Computed values

* an NbOI2-type monolayer of NbOCl2, at -2% biaxial strain, relaxed from a polar start: LDA (remark: the same calculation in r2SCAN+rVV10 missed its lab check; it has no polar well) polar displacement of the metals along the metal-oxygen chain axis 0.000 Å